Ruddlesden-Popper Ba2ZrO4, (001) film at -2% biaxial strain, space group I4/mmm, the ideal Ruddlesden-Popper cell's axes a ≤ b; r2SCAN+rVV10 (remark: this method missed its lab check; r2SCAN+rVV10 missed a lab check of how strain shifts anatase's soft mode); soft-mode frequency ωs in the a direction: 126 cm^-1; soft-mode wavenumber along b: 126 cm^-1; wavenumber of the soft transverse optical phonon polarised along c: 157 cm^-1; relative contribution of the soft mode to the lattice dielectric constant along a: 0.52; soft-mode fraction of the ionic dielectric constant along b: 0.52; fraction of the c-axis ionic permittivity due to the soft mode: 0.48
gas-phase reaction SiMe3(NC4H8) + H2O → SiMe3(OH) + pyrrolidine, NC4H8: pyrrolidino; transition-state theory on r2SCAN-D4//PBE0-D3(BJ) (remark: not checked against measurements; the barrier from the reactants' complex may be much higher); base-10 logarithm of the per-molecule reaction rate in s⁻¹ at 200 °C and p(co-reactant) = 100 Pa: -6.2; base-10 logarithm of the per-molecule reaction rate in s⁻¹ at 300 °C and p(co-reactant) = 100 Pa: -4.8; base-10 logarithm of the per-molecule reaction rate in s⁻¹ at 400 °C and p(co-reactant) = 100 Pa: -3.8
indium gallium zinc oxide (R3m), N incorporated on the O sublattice (N_O), lattice site of multiplicity 3 and Wyckoff letter a, bonded to 3 Ga, bond lengths averaging 1.91 Å; DD-RSH-CAM (remark: this method missed its lab check); upper limit of the stable charge-state range: 1 e; lower limit of the stable charge states: -1 e
bare Cu(111) slab, bis(ethylcyclopentadienyl)ruthenium adsorbed on a full inhibitor layer of iodoethane (bound by EtI → C2H5* + I*; 2.7 per nm²), simulation cell cross-section 1.48 nm²; transition-state theory on r2SCAN+rVV10 (remark: not checked against measurements; with estimated vibrations); Arrhenius E_des for intact molecular desorption at 250 °C: 0.61 eV; log10 of the frequency factor for molecular desorption in s⁻¹ at 250 °C: 18.2; log10(k_des/s⁻¹) for molecular desorption at 150 °C: 10.9; log10(k_des/s⁻¹) for molecular desorption at 250 °C: 12.3